Calculated properties

Q: What does SevenNet-l3i5 (machine-learned potential) give for Mn₂As₇P (P1) (remark: doubtful)?
A: The E_mix (ref. MnP₄ and MnAs₄, both P-1) is 23.41 meV/atom.